SnReSe4 in P-3m1, trigonal, 2 GPa / rev-vdW-DF2 / relative volume change -4.443 %
scandium niobate (ScNbO4) in P-4m2, tetragonal, 2 GPa / DFT-PBE / relative volume change -1.220 %